DFT results

compound & symmetry & system & theory & surface energy [J/m2] \\
\hline
RhBi4 & Fddd & (111) surface & r2SCAN+rVV10 & 0.34 \\
MoZn4In7Sn4P15Cl & P1 & (10-1) surface & r²SCAN & 0.67 \\